First-principles data

Compound & Case & Functional & Remark & Stable charge across the gap of amorphous InGa3Zn2O8 [e] \\
\hline
near-interfacial Zn_i defect in an a-Al$_2$O$_3$/a-InGa$_3$Zn$_2$O$_8$ stack & 5.8 Å into the amorphous InGa3Zn2O8 from interface 1, bonded to 3 O at charge +2 & r2SCAN & one site in one model; shallow levels aren't counted & 2 \\
Hf_Ga defect near the interface between amorphous HfO$_2$ and the amorphous InGa$_3$Zn$_2$O$_8$ beneath it & within a-InGa$_3$Zn$_2$O$_8$, 0.7 Å beyond interface 2, first shell of 4 O & TASK & one site in one model; shallow levels aren't counted & 1 \\